DFT results

Q: What does HSE06 give for hexagonal perovskite Nb$_4$Ba$_5$O$_{15}$ (remark: without LO-TO splitting)?
A: The top zone-centre optical mode is 872 cm-1.

Task: estimate the r2SCAN result for the (11-3) surface of Nb2O5 (C2).
Answer: specific surface energy 0.32 J/m²